β-phase Si₃N₄(0001) at coverages of 6.0 NH₂ nm⁻² and 6.0 NH nm⁻², reaction N-H* + PO(OMe)3 → N-PO(OMe)2* + MeOH (first ligand exchange), calculated in a cell of 1.50 square nanometers by HSE06-D3(BJ)//r2SCAN+rVV10 (remark: not checked against measurements) => reactant E_ad (negative for exothermic adsorption) -0.69 eV, energy of reaction ΔE_r (reactants and products both separated) -0.41 eV, ΔE_rxn (separated reactants → separated products, best site found) -0.55 eV, energy of the adsorbed products relative to the separated reactants, prior to desorption -0.78 eV, energy required to desorb the gaseous product 0.37 eV
SiO₂(101) (α-cristobalite) with 4.9 F nm⁻², ligand transfer F* + SnCl4 → Cl* + SnFCl3, which hands Cl to a top Si atom (originally bonded to 3 O and 1 F), simulation cell with a 1.63 nm² cross-section parallel to the surface by rev-vdW-DF2//r2SCAN+rVV10 (remark: not checked against measurements) => binding energy of the reactant on the surface before reaction (negative if bound) -0.30 eV, reaction energy at infinite separation of both reactants and products 0.81 eV, ΔE_rxn (separated reactants → adsorbed products, before desorption) 0.48 eV, energy change on desorption of the gaseous product 0.33 eV